Calculated properties

DFT (PBEsol) run on strontium calcium magnesium phosphide (SrCaMgP2) [Cmc21, #36] (remark: without LO-TO splitting) finished: highest zone-center phonon frequency = 349 cm⁻¹
DFT (PBEsol) run on Zn3Te2Se [Immm, #71] (remark: without LO-TO splitting) finished: highest zone-center phonon frequency = 145 cm⁻¹
DFT (LDA) run on intermetallic YZn2Al2 [I4/mmm, #139] (remark: without LO-TO splitting) finished: highest zone-center phonon frequency = 310 cm⁻¹
DFT (PBEsol) run on Hg4Be3Se2Te5 [R3m, #160] (remark: without LO-TO splitting) finished: highest zone-center phonon frequency = 510 cm⁻¹
PET-OMat-S (machine-learned potential) run on BaRhIrSi2 [I-4m2] (remark: without LO-TO splitting) finished: highest zone-center phonon frequency = 364 cm⁻¹
r2SCAN+D3(BJ)-ATM run on lithium cadmium bromide (Li2CdBr4) [P-42m, #111] (remark: without LO-TO splitting) finished: highest zone-center phonon frequency = 343 cm⁻¹
hybrid DFT (HSE06) run on Ta2W2Mo [I4mm] (remark: without LO-TO splitting) finished: highest zone-center phonon frequency = 255 cm⁻¹
MACE-MPA-0 (machine-learned potential) run on intermetallic MnGaSn [I4mm, #107], with the lattice vectors of MnAlSn (remark: without LO-TO splitting) finished: highest zone-center phonon frequency = 158 cm⁻¹
rVV10 run on WMo2Se2Te4 [P-6m2, #187], (0001) biaxial strain, ε = -1.5% (remark: without LO-TO splitting) finished: highest zone-center phonon frequency = 279 cm⁻¹
GFN1-xTB (tight binding) run on GaAl3SbAs3 [R3m, #160], -3.6% [1-100] uniaxial strain (remark: without LO-TO splitting) finished: highest zone-center phonon frequency = 360 cm⁻¹
DFT (r2SCAN) run on In2Al3GaAs4P2 [Cm, #8], at p = 3 GPa (remark: without LO-TO splitting) finished: highest zone-center phonon frequency = 406 cm⁻¹
DFT (r2SCAN) run on MgHgSi2As3P [P1] (remark: without LO-TO splitting) finished: highest zone-center phonon frequency = 453 cm⁻¹
HSE12s run on CuCd2GaSe4 [I-4], on the lattice of CuCd2GaS4 (remark: without LO-TO splitting) finished: highest zone-center phonon frequency = 305 cm⁻¹
DFT (r2SCAN) run on intermetallic Zr5In3 [Cmmm, #65], with the lattice vectors of Ti5In3 (remark: without LO-TO splitting) finished: highest zone-center phonon frequency = 269 cm⁻¹
PET-OMAD-S (machine-learned potential) run on GaAsO4 [F-43m, #216] (remark: without LO-TO splitting) finished: highest zone-center phonon frequency = 1058 cm⁻¹
DFT (r2SCAN) run on ScNbO4 [Cmc21] (remark: without LO-TO splitting) finished: highest zone-center phonon frequency = 949 cm⁻¹